[vdW-DF2] Re3SnS4Te4 [R3m, rhombohedral], arsenic at the sulfur position (AsS) (next to 3 Re), 1/16 substitution: DOS within ~0.4 eV of E_F = 0.438 states/eV per atom
[HSE06] Sc2HfZr4Ti [P4/mmm, tetragonal]: DOS within ~0.4 eV of E_F = 1.131 states/eV per atom
[HLE17] L21 TiCo2Al, copper at the titanium position (CuTi), 25% Cu doping (remark: doubtful): DOS within ~0.4 eV of E_F = 0.566 states/eV per atom, spin polarization near the Fermi level = 12.19 %, total spin moment per cell = 3.994 μ_B, highest spin moment of any atom = 0.885 μ_B
[r2SCAN] ScTi2Ir9 [P4/mmm], Ag substituting for Ir (site 1 of 4), 5.56% Ag: DOS within ~0.4 eV of E_F = 0.776 states/eV per atom
[PBEsol] Fe4Pt3Ni2 [C2/m]: DOS within ~0.4 eV of E_F = 0.891 states/eV per atom, spin polarization near the Fermi level = -32.43 %, highest spin moment of any atom = 2.779 μ_B
[HSE06] HfB2 [P-3m1], Ga substituting for Hf, 1 in 18 (remark: doubtful: the k-mesh, or the interpolation on it, may be too coarse): DOS within ~0.4 eV of E_F = 0.069 states/eV per atom
[PBEsol] Mo15Co [Pm-3m, cubic], neutral molybdenum monovacancy (VMo) (site 1 of 4), 32 atoms/cell: DOS within ~0.4 eV of E_F = 0.847 states/eV per atom, spin polarization near the Fermi level = -2.99 %, total spin moment per cell = 2.296 μ_B, highest spin moment of any atom = 1.065 μ_B
[r²SCAN+rVV10] alpha-Co [P63/mmc, hexagonal], substitutional iridium (IrCo), 1/36 substitution: DOS within ~0.4 eV of E_F = 0.818 states/eV per atom, spin polarization near the Fermi level = -66.10 %, total spin moment per cell = 60.88 μ_B, highest spin moment of any atom = 1.834 μ_B
[r2SCAN] BaZn3Al4 [P4/mmm, tetragonal], lead at the aluminum position (PbAl), 1/16 substitution: DOS within ~0.4 eV of E_F = 0.313 states/eV per atom
[r2SCAN] La2Pt3Zn4In [P-4m2, tetragonal], neutral lanthanum self-interstitial (La_{i}), 30 atoms/cell: DOS within ~0.4 eV of E_F = 0.527 states/eV per atom
[HSE06] Ta3Si2 [P4/mbm, tetragonal], arsenic at the silicon position (AsSi), 1/12 substitution: DOS within ~0.4 eV of E_F = 0.429 states/eV per atom
[AM05] L12 Au3Cu: DOS within ~0.4 eV of E_F = 0.300 states/eV per atom
[r2SCAN] Ti5Ni6Al [Immm, orthorhombic]: DOS within ~0.4 eV of E_F = 1.014 states/eV per atom
[PBEsol] V9Te7Se [P1, triclinic] (remark: doubtful: the cells may differ in a second way, such as a distortion that only some of them made, so their differences needn't come from the stated change): DOS within ~0.4 eV of E_F = 0.703 states/eV per atom, E_mix (ref. V9Se8 and V9Te8, both P1) = 7.143 meV atom⁻¹
[vdW-DF] YHfIr2 [P4/mmm]: DOS within ~0.4 eV of E_F = 0.649 states/eV per atom
[r2SCAN] Mn3P [I-4, tetragonal]: DOS within ~0.4 eV of E_F = 0.581 states/eV per atom, spin polarization near the Fermi level = -19.65 %, highest spin moment of any atom = 3.425 μ_B
[r²SCAN+D3(BJ)] InSb3SeTe5 [R3m, rhombohedral], mercury at the indium position (HgIn), 1/4 substitution: DOS within ~0.4 eV of E_F = 0.219 states/eV per atom
[r2SCAN] CrWN2 [Cm, monoclinic], vanadium at the chromium position, 1/8 substitution: DOS within ~0.4 eV of E_F = 0.345 states/eV per atom, spin polarization near the Fermi level = -3.21 %, total spin moment per cell = 1.702 μ_B, highest spin moment of any atom = 3.006 μ_B
[LDA] quadruple perovskite YFe4Cu3O12 [Im-3]: DOS within ~0.4 eV of E_F = 0.591 states/eV per atom, spin polarization near the Fermi level = -22.92 %, highest spin moment of any atom = 2.418 μ_B
[AM05] MoP [P3m1, trigonal]: DOS within ~0.4 eV of E_F = 0.413 states/eV per atom
[SG4] HfZr2TaS8 [C2/m, monoclinic], phosphorus at the sulfur position (PS) (site 3 of 4), 1/16 substitution: DOS within ~0.4 eV of E_F = 0.333 states/eV per atom
[HSE06] Cu2Cr3TaS8 [R-3m, rhombohedral], cadmium at the chromium position (CdCr), 1/6 substitution (remark: not the ground state): DOS within ~0.4 eV of E_F = 0.227 states/eV per atom, spin polarization near the Fermi level = 39.26 %, total spin moment per cell = 14.24 μ_B, highest spin moment of any atom = 2.989 μ_B
[vdW-DF2] CaCu8As4 [I4/m], neutral Cu vacancy (11-fold site), 26-atom cell: DOS within ~0.4 eV of E_F = 0.353 states/eV per atom
[HISS] A15 Nb3Ge [Pm-3n], Sc substituting for Ge, 1 in 8: DOS within ~0.4 eV of E_F = 0.725 states/eV per atom